Calculated properties

Compound & Space group & Theory & Logarithmic volume derivative of the magnetic moment & Bulk modulus B [GPa] \\
\hline
Ti3Fe2Ag & #123 & r2SCAN & 2.87 & 121 \\